the decomposition of adsorbed Ir(Me-amd)(CO)₂ into Ir(CH₃NC(CH₃)NCH₂)(CO)₂* plus H* on iridium ((111) facet) preloaded with 7.4 Si per square nanometre (1.61 nm² cell, Me-amd: N,N'-dimethylacetamidinate) was studied in rev-vdW-DF2 (remark: this method missed its lab check on clean surfaces' barriers; the surface itself rearranges; it binds differently on the clean surface), where its ΔΔE_TS (covered − clean, each vs. gas phase) equals 1.05 eV.
the reaction O₂* → 2 O* on Rh(211) precovered with 1.7 MeCp per nm² (1.78 nm² cell) was studied in RPBE//rev-vdW-DF2 (remark: the layer has a lower arrangement that the search missed; counts from the reactant's rearranged layer; the top may be too high, as its layer is in a higher form than the reactant's; the clean surface's value is doubtful; the clean surface's cell may differ in width), where its ΔΔE_TS (covered − clean, each vs. gas phase) equals -0.05 eV.